{"formula": "Ba4PSe2Br", "sg": "P2/m", "xc": "r²SCAN+rVV10", "number of electrons in occupied 4p states per Br atom": 5.8, "mean energy of the filled bromine 4p states measured from the valence band edge [eV]": -4.98}
{"formula": "Ce3Cu4Ge4", "sg": "#71", "xc": "r2SCAN", "number of electrons in occupied 5d states per Ce atom": 2.4, "barycentre of the filled part of the Ce 5d band referenced to the Fermi energy [eV]": -2.61, "number of electrons in occupied 4f states per Ce atom": 1.1, "barycentre of the filled part of the Ce 4f band referenced to the Fermi energy [eV]": -0.38, "number of electrons in occupied 3d states per Cu atom": 9.7, "barycentre of the filled part of the Cu 3d band referenced to the Fermi energy [eV]": -3.13}